First-principles data

cubic ScAl [Pm-3m], Pt diffusing by the vacancy mechanism, on Al's site, paired with a vacancy of Al
functional: r2SCAN
remark: not checked against measurements
binding energy of the solute–vacancy pair (positive values mean binding): 0.39 eV

NbN [P-6m2], Zn migration by the vacancy mechanism, on N's site, paired with a vacancy of N
functional: optB86b-vdW on r2SCAN geometries
remark: not checked against measurements
binding energy of the solute–vacancy pair (positive values mean binding): 0.58 eV